DFT results

* intermediate in the aqueous oxidation of the Si-C bond of Si(OSiH3)2(OH)-CH3 (a cluster model of a low-k organosilicate) by H2O2, 3 further explicit waters, etchant at 1 mol/L, multistep oxidation; at this point: adduct: B3LYP-D4/C-PCM Si-C bond distance (bond to the leaving group) 1.878 Å
* amorphous In-Ga-Zn oxide (In:Ga:Zn = 1:4:1), O atom (bonded to 1 In and 2 Ga; 3.33 Å from the defect) at interstitial H (charge -1; as H on metal; nearest metals Ga at 1.5 Å, Ga at 2.6 Å, Ga at 2.6 Å, In at 2.9 Å and Zn at 3.2 Å): LAK on r2SCAN geometries (remark: such values missed their lab check; a learned potential made the glass; usually not the lowest form at this charge; includes a lasting rearrangement of the glass) nuclear quadrupole coupling constant C_Q of ¹⁷O 5.02 MHz
* a-In–Ga–Zn–O with cation ratio In:Ga:Zn = 1:2:1, O atom (bonded to 1 Ga and 2 Zn; 3.94 Å from the defect) at an O vacancy (charge +2; the missing O was bonded to 1 In, 1 Ga and 1 Zn; nearest metals Zn at 2.5 Å, In at 2.8 Å, Ga at 2.9 Å, Ga at 3.2 Å and Zn at 3.3 Å): LAK on r2SCAN geometries (remark: such values missed their lab check; a learned potential made the glass) nuclear quadrupole coupling constant C_Q of ¹⁷O 4.60 MHz
* zincblende GaN with 8.33% Fe cation substitution, stress-free, one quasi-random Ga44Fe4N48 cell: r2SCAN+rVV10 (remark: not checked against measurements; an electronic state is unsure) energy relative to the wurtzite phase 15.0 meV per formula unit